La2CdGeO6 in R-3 by r²SCAN => r²SCAN bandgap excluding SOC 3.76 eV
KSn in No. 142 by r²SCAN => r²SCAN bandgap excluding SOC 1.09 eV
KYZnTe$_3$ in No. 63 by r²SCAN => r²SCAN bandgap excluding SOC 1.72 eV
RbHfTiN$_3$ in No. 63 by r²SCAN => r²SCAN bandgap excluding SOC 1.29 eV
Rb$_3$GeF$_7$ in No. 166 by r²SCAN => r²SCAN bandgap excluding SOC 5.25 eV
C$_{12}$H$_8$N$_2$O$_4$S$_3$ in No. 18 by r²SCAN => r²SCAN bandgap excluding SOC 2.25 eV
Ag$_2$HgBr$_3$Cl in No. 8 by r²SCAN => r²SCAN bandgap excluding SOC 1.13 eV
PtTe$_2$F in No. 12 by r²SCAN => r²SCAN bandgap excluding SOC 0.35 eV
CoSCl in No. 59 by r²SCAN => r²SCAN bandgap excluding SOC 0.18 eV
LiCa$_2$C$_3$H in No. 127 by r²SCAN => r²SCAN bandgap excluding SOC 1.56 eV
Cs$_3$SrPb$_2$Cl$_9$ in No. 164 by r²SCAN => r²SCAN bandgap excluding SOC 3.77 eV
C10H14Cl4 in P21 by r²SCAN => r²SCAN bandgap excluding SOC 5.02 eV
Cs8Ga11Cl in R-3c by r²SCAN => r²SCAN bandgap excluding SOC 1.11 eV
CaYCuTe$_2$S in No. 63 by r²SCAN => r²SCAN bandgap excluding SOC 0.80 eV
CsCaI$_2$Cl in No. 123 by r²SCAN => r²SCAN bandgap excluding SOC 4.36 eV
Sr$_2$CrN$_3$ in No. 2 by r²SCAN => r²SCAN bandgap excluding SOC 0.93 eV
Sr$_3$SeO$_6$ in No. 9 by r²SCAN => r²SCAN bandgap excluding SOC 3.24 eV
La$_2$CoGaO$_6$ in No. 148 by r²SCAN => r²SCAN bandgap excluding SOC 1.51 eV
C8H13NO6 in P21 by r²SCAN => r²SCAN bandgap excluding SOC 2.98 eV
NbOF3 in P212121 by r²SCAN => r²SCAN bandgap excluding SOC 4.33 eV
ScAs3O9 in Cc by r²SCAN => r²SCAN bandgap excluding SOC 4.15 eV
C$_{15}$H$_{12}$ClFN$_2$O$_5$ in No. 2 by r²SCAN => r²SCAN bandgap excluding SOC 2.14 eV
Na$_3$WO$_4$Cl in No. 129 by r²SCAN => r²SCAN bandgap excluding SOC 5.29 eV
SrAg$_2$SiSe$_3$S in No. 1 by r²SCAN => r²SCAN bandgap excluding SOC 0.68 eV
BaCaSi in No. 62 by r²SCAN => r²SCAN bandgap excluding SOC 0.44 eV
Na$_6$Sn$_2$Se$_7$ in No. 15 by r²SCAN => r²SCAN bandgap excluding SOC 1.97 eV
BaNb$_2$F$_{12}$ in No. 1 by r²SCAN => r²SCAN bandgap excluding SOC 5.46 eV
Zn2TiON2 in Cmc21 by r²SCAN => r²SCAN bandgap excluding SOC 2.33 eV
BaBOF$_3$ in No. 14 by r²SCAN => r²SCAN bandgap excluding SOC 8.00 eV
Ca$_4$SiP$_4$ in No. 137 by r²SCAN => r²SCAN bandgap excluding SOC 0.81 eV
Hf7SiO16 in P1 by r²SCAN => r²SCAN bandgap excluding SOC 4.97 eV
KYbBr$_3$ in No. 8 by r²SCAN => r²SCAN bandgap excluding SOC 0.51 eV